With DFT-r2SCAN, we obtain for a Ce-for-In substitution (Ce_In) in Al7InN8 [Cm, no. 8] (alloy with ordered site occupancies) (remark: this charge state isn't settled) a nearest-neighbor Ce-N distance (charge state +2) of 2.13 Å and a Ce displacement from the ideal lattice site, charge state +2 of 0.19 Å.